Computed values

crystal, space group, theory, result
HfNi6Ga, "P4/mmm, No. 123", r2SCAN, "electrons per atom (filled shells, Hf 5d) 3.3; band centre from the Fermi level (filled shells, Hf 5d) -3.17 eV; electrons per atom (filled shells, Ni 3d) 8.9; band centre from the Fermi level (filled shells, Ni 3d) -1.93 eV; electrons per atom (filled shells, Ga 4s) 1.3; band centre from the Fermi level (filled shells, Ga 4s) -7.52 eV"
Rb2KNpF8, "I-4m2, No. 119", r2SCAN+U, "electrons per atom (filled shells, Rb 4p) 6.0; band centre from the valence band top (filled shells, Rb 4p) -7.49 eV; electrons per atom (filled shells, K 3p) 6.0; band centre from the valence band top (filled shells, K 3p) -10.34 eV; electrons per atom (filled shells, Np 6d) 1.2; band centre from the valence band top (filled shells, Np 6d) -3.47 eV"
Zr6NiS2, "P-62m, No. 189", r2SCAN, "electrons per atom (filled shells, Zr 4d) 3.2; band centre from the Fermi level (filled shells, Zr 4d) -1.91 eV; electrons per atom (filled shells, Ni 3d) 8.7; band centre from the Fermi level (filled shells, Ni 3d) -2.73 eV; electrons per atom (filled shells, S 3p) 4.5; band centre from the Fermi level (filled shells, S 3p) -5.82 eV"
HgAs2, P-3m1, r2SCAN+rVV10, "electrons per atom (filled shells, Hg 5d) 10; band centre from the valence band top (filled shells, Hg 5d) -6.21 eV; electrons per atom (filled shells, As 4s) 1.8; band centre from the valence band top (filled shells, As 4s) -10.81 eV; electrons per atom (filled shells, As 4p) 3.2; band centre from the valence band top (filled shells, As 4p) -3.87 eV"